| Compound | Case | Method | Result |
|---|---|---|---|
| gas-phase reaction MoCp2 + B(OH)(OSiH3)2 → MoH(OB(OSiH3)2)Cp2 | second reactant: a molecular model of boron's hydroxyl; surface modeled: silica | ωB97X-D3(BJ) | Hirshfeld stockholder charge of the first reactant's molybdenum atom 0.36 e; r(H-O) for the reacting bond of reactant 2 0.96 angstrom; Mayer bond order of the reacting H-O bond in the second reactant 0.91 |
| oxidative addition reaction Mo(C6H6)(CO)2 + HCl → MoH(C6H6)Cl(CO)2 in the gas phase | - | ωB97X-D3(BJ) | Hirshfeld stockholder charge of the first reactant's molybdenum atom 0.32 e; r(Cl-H) for the reacting bond of reactant 2 1.28 angstrom; Mayer bond order of the reacting Cl-H bond in the second reactant 0.99; Hirshfeld charge of the chlorine atom in the second reactant -0.13 e |
| gas-phase addition MoO2Br2 + SiCl(CH3)3 → MoO(Si(CH3)3(O))Br2Cl | - | ωB97X-D3(BJ) | Hirshfeld stockholder charge of the first reactant's molybdenum atom 0.83 e; r(Si-Cl) for the reacting bond of reactant 2 2.08 angstrom; Mayer bond order of the reacting Si-Cl bond in the second reactant 1.09; Hirshfeld charge of the silicon atom in the second reactant 0.39 e |